Calculated properties

crystal & symmetry & system & theory & remark & result & experimental value \\
\hline
GeSSe & P3m1 & - & DFT-LDA & - & elastic constant C44 12.38 GPa; Poisson's ratio (Hill average) 0.316 & - \\
YScN$_2$ & No. 141 & - & PET-OMat-S (machine-learned potential) & - & elastic constant C44 130.6 GPa; Poisson's ratio (Hill average) 0.203; longitudinal speed of sound in a polycrystal 8.192 km/s; transverse speed of sound in a polycrystal 5.001 km/s; elastic Debye temperature 696.0 K & - \\
Ca$_2$TiFeO$_6$ & No. 123 & - & PET-OMat-S (machine-learned potential) & - & elastic constant C44 88.26 GPa; Poisson's ratio (Hill average) 0.275; longitudinal speed of sound in a polycrystal 8.216 km/s; transverse speed of sound in a polycrystal 4.574 km/s; elastic Debye temperature 671.3 K & - \\
In$_5$P$_3$Bi$_2$ & No. 119 & on the lattice of In5P3Sb2 & SevenNet-0 (machine-learned potential) & - & elastic constant C44 7.13 GPa; Poisson's ratio (Hill average) 0.410; longitudinal speed of sound in a polycrystal 3.102 km/s; transverse speed of sound in a polycrystal 1.213 km/s; elastic Debye temperature 131.4 K & - \\
hexagonal WSi2 & P6222 & - & DFT (PBEsol) & - & elastic constant C44 144.9 GPa & - \\
MgNi$_2$O$_3$ & No. 164 & - & DFT (PBEsol) & - & elastic constant C44 102.6 GPa; largest spin moment on one atom 1.559 μB; Poisson's ratio (Hill average) 0.294; longitudinal speed of sound in a polycrystal 7.465 km/s; transverse speed of sound in a polycrystal 4.033 km/s; elastic Debye temperature 642.8 K & - \\
NbIrCoAl & No. 99 & - & SevenNet-0 (machine-learned potential) & - & elastic constant C44 62.03 GPa; Poisson's ratio (Hill average) 0.428; longitudinal speed of sound in a polycrystal 5.579 km/s; transverse speed of sound in a polycrystal 1.984 km/s; elastic Debye temperature 279.2 K & - \\
Fe$_5$Rh$_4$Ni & No. 83 & - & MACE-MPA-0 (machine-learned potential) & - & elastic constant C44 108.1 GPa; Poisson's ratio (Hill average) 0.378; longitudinal speed of sound in a polycrystal 5.286 km/s; transverse speed of sound in a polycrystal 2.340 km/s; elastic Debye temperature 331.4 K & - \\
Bi2RuFeO6 & R3 & - & MACE-MPA-0 (machine-learned potential) & doubtful: the cell's symmetry or starting geometry may have kept it from a lower structure & elastic constant C44 45.57 GPa & - \\
VNbO4 & I41md & - & PET-OMat-S (machine-learned potential) & - & elastic constant C44 61.40 GPa; Poisson's ratio (Hill average) 0.325; longitudinal speed of sound in a polycrystal 7.746 km/s; transverse speed of sound in a polycrystal 3.945 km/s; elastic Debye temperature 580.6 K & - \\
AuVO$_2$ & No. 166 & - & MACE-MPA-0 (machine-learned potential) & - & elastic constant C44 5.66 GPa; Poisson's ratio (Hill average) 0.427 & - \\
Cu2HgPbTe4 & I-42m & - & PET-MAD-S 1.6 (machine-learned potential) & - & elastic constant C44 13.76 GPa; Poisson's ratio (Hill average) 0.382; longitudinal speed of sound in a polycrystal 2.914 km/s; transverse speed of sound in a polycrystal 1.275 km/s; elastic Debye temperature 135.9 K & - \\
BiCoO$_2$S & No. 99 & - & MACE-MPA-0 (machine-learned potential) & - & elastic constant C44 12.75 GPa; Poisson's ratio (Hill average) 0.322; longitudinal speed of sound in a polycrystal 3.796 km/s; transverse speed of sound in a polycrystal 1.945 km/s; elastic Debye temperature 257.5 K & - \\
CuInO2 & P63/mmc & on the lattice of CuScO2 & PET-MAD-S 1.6 (machine-learned potential) & - & elastic constant C44 3.60 GPa; Poisson's ratio (Hill average) 0.437 & - \\
Eu$_2$Sc$_2$CAs$_2$ & No. 187 & - & SevenNet-l3i5 (machine-learned potential) & - & elastic constant C44 27.84 GPa; Poisson's ratio (Hill average) 0.356; longitudinal speed of sound in a polycrystal 4.130 km/s; transverse speed of sound in a polycrystal 1.951 km/s; elastic Debye temperature 227.1 K & - \\
Bi2FeAlO6 & R3 & - & MACE-MPA-0 (machine-learned potential) & - & elastic constant C44 41.18 GPa; Poisson's ratio (Hill average) 0.299; longitudinal speed of sound in a polycrystal 4.591 km/s; transverse speed of sound in a polycrystal 2.456 km/s; elastic Debye temperature 353.3 K & - \\
Co2PtNi9 & P4/mmm & - & MACE-MPA-0 (machine-learned potential) & - & elastic constant C44 134.1 GPa; Poisson's ratio (Hill average) 0.300; longitudinal speed of sound in a polycrystal 5.928 km/s; transverse speed of sound in a polycrystal 3.170 km/s; elastic Debye temperature 468.4 K & - \\
Bi5Sb3 & R3m & - & MACE-MPA-0 (machine-learned potential) & - & elastic constant C44 12.30 GPa; Poisson's ratio (Hill average) 0.349; longitudinal speed of sound in a polycrystal 2.373 km/s; transverse speed of sound in a polycrystal 1.142 km/s; elastic Debye temperature 116.4 K & - \\
Zn2SiO4 & I-42m & - & PET-OMat-S (machine-learned potential) & - & elastic constant C44 52.96 GPa; Poisson's ratio (Hill average) 0.339; longitudinal speed of sound in a polycrystal 5.997 km/s; transverse speed of sound in a polycrystal 2.960 km/s; elastic Debye temperature 422.6 K & Zn2SiO4 (willemite, R-3): Debye temperature 815 K (298 K, calorimetric, effective value from room-temperature heat capacity) \\
TaNbN$_2$ & No. 156 & - & MACE-MPA-0 (machine-learned potential) & - & elastic constant C44 42.01 GPa; Poisson's ratio (Hill average) 0.411; longitudinal speed of sound in a polycrystal 5.376 km/s; transverse speed of sound in a polycrystal 2.087 km/s; elastic Debye temperature 301.5 K & - \\
GaInY$_2$N$_4$ & No. 123 & - & PET-MAD-S 1.6 (machine-learned potential) & - & elastic constant C44 106.3 GPa & - \\
LiMgPtSn & No. 216 & - & DFT (PBEsol) & - & elastic constant C44 76.30 GPa; Poisson's ratio (Hill average) 0.298; longitudinal speed of sound in a polycrystal 4.273 km/s; transverse speed of sound in a polycrystal 2.293 km/s; elastic Debye temperature 299.4 K & - \\
SnCSi$_6$ & No. 111 & - & DFT (PBE) & doubtful & elastic constant C44 43.21 GPa; Poisson's ratio (Hill average) 0.284; Vickers hardness (empirical estimate) 6.890 GPa; longitudinal speed of sound in a polycrystal 6.797 km/s; transverse speed of sound in a polycrystal 3.735 km/s; elastic Debye temperature 464.6 K & - \\
SiSn & No. 194 & - & SevenNet-l3i5 (machine-learned potential) & - & elastic constant C44 30.13 GPa; Poisson's ratio (Hill average) 0.386; longitudinal speed of sound in a polycrystal 3.555 km/s; transverse speed of sound in a polycrystal 1.534 km/s; elastic Debye temperature 181.2 K & - \\
PbSiC$_2$ & No. 122 & on the lattice of SnSiC2 & PET-MAD-S 1.6 (machine-learned potential) & - & elastic constant C44 152.6 GPa; Poisson's ratio (Hill average) 0.285; longitudinal speed of sound in a polycrystal 6.548 km/s; transverse speed of sound in a polycrystal 3.589 km/s; elastic Debye temperature 507.2 K & - \\
Fe4CoPtNi2 & P4/mmm & - & EAM (force field) & doubtful: it relaxed to a cell whose proportions differ from the given one's by over 8% & elastic constant C44 123.9 GPa; Poisson's ratio (Hill average) 0.345; longitudinal speed of sound in a polycrystal 5.032 km/s; transverse speed of sound in a polycrystal 2.448 km/s; elastic Debye temperature 363.2 K & - \\
Mg$_6$As$_3$Bi & No. 166 & - & PET-OMat-S (machine-learned potential) & - & elastic constant C44 19.27 GPa & - \\
CdMg4S3Se2 & R3m & - & PET-MAD-S 1.6 (machine-learned potential) & - & elastic constant C44 16.59 GPa; Poisson's ratio (Hill average) 0.343; longitudinal speed of sound in a polycrystal 5.016 km/s; transverse speed of sound in a polycrystal 2.449 km/s; elastic Debye temperature 281.6 K & - \\
Cs$_2$CdPbCl$_6$ & No. 225 & - & DFT (PBEsol) & - & elastic constant C44 7.32 GPa; Poisson's ratio (Hill average) 0.331; longitudinal speed of sound in a polycrystal 3.291 km/s; transverse speed of sound in a polycrystal 1.653 km/s; elastic Debye temperature 174.5 K & - \\
CaBe$_2$As$_2$ & No. 164 & - & MACE-MPA-0 (machine-learned potential) & - & elastic constant C44 28.56 GPa; Poisson's ratio (Hill average) 0.269; longitudinal speed of sound in a polycrystal 5.796 km/s; transverse speed of sound in a polycrystal 3.259 km/s; elastic Debye temperature 411.2 K & - \\
In2GaSb3 & P3m1 & - & r2SCAN meta-GGA & - & elastic constant C44 21.64 GPa; Poisson's ratio (Hill average) 0.275; Vickers hardness (empirical estimate) 3.615 GPa; longitudinal speed of sound in a polycrystal 3.730 km/s; transverse speed of sound in a polycrystal 2.077 km/s; elastic Debye temperature 214.4 K & - \\
AlGaN$_2$ & No. 156 & - & MACE-MPA-0 (machine-learned potential) & - & elastic constant C44 90.01 GPa; Poisson's ratio (Hill average) 0.242; Vickers hardness (empirical estimate) 15.92 GPa; longitudinal speed of sound in a polycrystal 8.183 km/s; transverse speed of sound in a polycrystal 4.776 km/s; elastic Debye temperature 704.9 K & - \\